Simulation summary

Within hybrid DFT (HSE06), CaNaRb2F6 in Fm-3m, #225 is found to have a volume of 17.9 Å³/atom. CuRb5O2Te in P4/mmm, #123 was studied in HISS, where its calculated smallest direct gap equals 2.703 eV, its shear modulus (Hill average) equals 9.46 GPa, its Young's modulus (Hill average) equals 24.91 GPa, its elastic constant C11 equals 40.84 GPa, its elastic constant C12 equals 9.64 GPa and its elastic constant C13 equals 15.55 GPa. Within RPA@r2SCAN, AlRh2Si2 in P-3m1, #164 is found to have a formation energy of -0.64 eV/atom. Within r2SCAN+D3(BJ)-ATM, pyrochlore Sc2Si2O7 (-1% isotropic strain within the (111) plane) is found to have a calculated smallest direct gap of 4.418 eV. ZnIrPt2 in Cmmm, #65 was studied in rSCAN, where its volume equals 14.6 Å³/atom. Within optB88-vdW, HgP2 in I4_122, #98 is found to have a density of states within about 0.2 eV of the Fermi level of 0.087 states/eV per atom. Within PBEsol on HSE06 bands + spin-orbit coupling, Al2InN3 in P-3m1, #164 (P = 12 GPa) is found to have an electron mobility at 300 K (mean over directions) of 496.4 cm²/(V s), an electron mobility at 300 K (in the basal plane) of 468.6 cm²/(V s), an electron mobility at 300 K (along c) of 552.2 cm²/(V s), a hole mobility at 300 K (mean over directions) of 53.48 cm²/(V s), a hole mobility at 300 K (in the basal plane) of 36.83 cm²/(V s) and a hole mobility at 300 K (along c) of 86.79 cm²/(V s). Sn3S5Se in P3m1, #156 (lattice fixed to that of V3S5Se) was studied in r2SCAN+D3(BJ) (remark: without LO-TO splitting), where its highest zone-center phonon frequency equals 400 cm-1. Within hybrid DFT (HSE06), CaInScSe3 in Cmcm, #63 is found to have a formation energy of -1.46 eV/atom. Within LDA (VWN), NiCuMoTi3 in I4/mmm, #139 (+2% isotropic strain within the (110) plane) is found to have a calculated band gap of 0.00 eV. Within DFT (r2SCAN), MgV2S6 in C2/m (-3% biaxial strain in the (001) plane) (remark: doubtful) is found to have a mean electronic relative permittivity of 9.538 and a long-wavelength refractive index (mean over directions) of 3.088. Within DFT (LDA), SiSn in R-3m is found to have a volume of 25.6 Å³/atom. Within TASK, MgInAlTe4 in I-4 (-1% uniaxial strain along [100]) is found to have a calculated smallest direct gap of 2.581 eV. LaCaNaF6 in P3, #143 was studied in DFT-PBEsol, where its lowest optical phonon at the zone centre (negative if imaginary) equals 88.63 cm⁻¹, its mean electronic relative permittivity equals 2.500, its long-wavelength refractive index (mean over directions) equals 1.581 and its birefringence (extraordinary less ordinary index) equals 0.030. Cr3Ge in Pm-3n, #223 was studied in MS2, where its calculated band gap equals 0.00 eV. When it is measured, the band gap is 0 eV (A15, a metal, no gap). Ag3Zr6TiHf2 in Cmmm, #65 (-1.5% isotropic strain within the (001) plane) was studied in DFT (r2SCAN), where its density of states within about 0.4 eV of the Fermi level equals 0.826 states/eV per atom, its energy relative to the unstrained cell equals 3.395 meV/atom and its mean in-plane stress, positive in tension equals -1.828 GPa. ordered Cd0.5Hg0.25Zn0.25Te in P3m1, #156 was studied in PBEsol+U (remark: doubtful: the gap is so narrow that the bands may be crossed or inverted), where its calculated smallest direct gap equals 0.110 eV. TaNbWMo in F-43m was studied in TM, where its formation energy equals -0.11 eV/atom. Within PET-OMAD-S (machine-learned potential), Sc3CuRh2Ga3 in P-62m is found to have a formation energy of -0.77 eV/atom. ordered Cd0.25Hg0.25Zn0.5Se in I-4, #82 was studied in PET-OMAD-S (machine-learned potential), where its lowest optical phonon at the zone centre (negative if imaginary) equals 39.74 cm⁻¹. H4PbNCl3 in R3, #146 (P = 12 GPa) was studied in MS0, where its calculated band gap equals 3.77 eV. Pt3Ru5 in P-6m2, #187 was studied in r2SCAN-L, where its volume equals 14.5 Å³/atom. Within GFN1-xTB (tight binding), GeSi10C in P3m1, #156 (-3% isotropic strain within the (0001) plane) is found to have an energy relative to the unstrained cell of 23.61 meV/atom and a mean in-plane stress, positive in tension of -6.163 GPa. Within WC, PtAg3 in Pm-3m (+2% uniaxial strain along [001]) is found to have a density of states within about 0.2 eV of the Fermi level of 0.330 states/eV per atom, a mean Fermi velocity of 8.644 10⁵ m/s, an energy relative to the unstrained cell of 1.063 meV/atom and a uniaxial stress, positive in tension of 1.235 GPa.